vanadium molybdenum silicide V₃Mo₃Si₂ [R32, No. 155], (101̄0)-oriented surface, 3.9 Å film | PET-MAD-S 1.6 (machine-learned potential) | γ_surf: 2.81 J/m2
GaNbO4 [I41md], neutral Nb-on-Ga antisite, 36-atom cell, from the pure elements | SevenNet-0 (machine-learned potential) | formation enthalpy: -1.61 eV
φ-In₂Ag [I4/mcm, No. 140], silver-site tantalum, 1 in 8 | PET-OMat-S (machine-learned potential) | substitution energy E_sub: 1.10 eV
FeAl₅ intermetallic [I4/mcm, No. 140], neutral antisite aluminum on the iron sublattice, 24-atom cell, Al-rich | r²SCAN+rVV10 | formation enthalpy: 0.70 eV
Au2BrI, sheet | rMGGAC (remark: doubtful) | conduction band minimum below the vacuum level: 2.72 eV
lithium lanthanum iron oxide LiLa₂FeO₆ [R3̄, No. 148], iron-site rhenium, 1 in 4 | BLYP (remark: not the ground state) | computed largest gap near E_F: 0.960 eV | computed electronic gap between occupied and empty levels: 0.000 eV
minium (trilead tetraoxide), lead-site lutetium (3-fold site), 1 in 12 | DFT-PBEsol | c: 6.778 angstrom | doped-site bond distance d_avg, averaged over the 3 nearest neighbours: 2.064 angstrom | relative change in volume per atom: -1.488 %
La2ScRh4P3 [P-4m2] | DFT-r2SCAN | unit-cell edge length a: 4.037 angstrom | c: 10.85 angstrom